Compound & Symmetry & Case & lab value & Functional & Remark & Result \\
\hline
BaCaPH & P63mc & - & - & MACE-MPA-0 (machine-learned potential) & - & lowest optical phonon at the zone centre (negative if imaginary) 57.87 cm⁻¹ \\
ScGaO3 & Pmn21 & - & - & r2SCAN & - & energy of formation -2.7 eV per atom \\
Co$_2$NiRu & Cm & - & - & PBEsol+DMFT & - & largest lasting moment of a d shell in the paramagnet 0.603 μB; largest instantaneous moment of a d shell 1.588 μB; mass enhancement of the quasiparticles 1.839 \\
FePd$_4$Zn & P4/mmm & sheared by +3.6% between the [110] and [001] axes & - & r2SCAN & not the ground state & calculated band gap 0.0 eV \\
Sc2GeTe4 & C2/m & - & - & HSE06 & - & calculated smallest direct gap 1.286 eV \\
Cu2Se & Cmcm & - & Cu2Se (phase not stated): band gap 1.2 eV (possibly direct) & r2SCAN & - & calculated band gap 0.0 eV \\
Ag$_4$HfSc$_3$ & I4/mmm & 50% unlike-species pairs, I4/mmm ordering & - & AM05 & - & calculated band gap 0.0 eV \\
Hg$_4$Mg$_2$SSe$_5$ & P1 & - & - & r2SCANh & - & calculated smallest direct gap 0.956 eV \\
Al$_2$Ba$_2$InS$_8$V & P$\bar{4}$2m & - & - & r2SCAN & doubtful & mean electron mass 3.29 electron masses \\
Al$_3$Co$_2$Cu & P4/mmm & ε$_{biax}$ = +0.75% in the (100) plane & - & BEEF-vdW & - & calculated band gap 0.0 eV \\
Bi$_4$In$_7$PSb$_2$ & R3m & - & - & r2SCAN & doubtful: it includes the strain energy of another functional's geometry & energy of formation -0.1 eV per atom \\
FeNi$_7$ & P$\bar{6}$m2 & - & - & PBEsol & - & density 9.225 g/cm³; mean distance to the nearest neighbour 2.448 Å; lattice constant a 4.919 Å; lattice constant c 4.009 Å; mean distance from the Fe site to its 12 nearest neighbours 2.461 Å \\